First-principles data

[r2SCAN+rVV10 with HSE06 band edges] hexagonal CdS(10-10) with a cubic TiN(100) overlayer (remark: this method failed a lab check: a barrier's change between two metals on one substrate): Schottky barrier to the conduction band = 0.00410 eV, Schottky barrier to the valence band = 2.19 eV